Simulation summary

Calculations on a neutral nitrogen monovacancy (VN) (site 1 of 2) in hexagonal Y4ZnN3 in P63/mmc (48-atom supercell) with HSE06 yield an electronic DOS in a window of about ±0.4 eV centered on the Fermi energy of 0.348 states/eV per atom.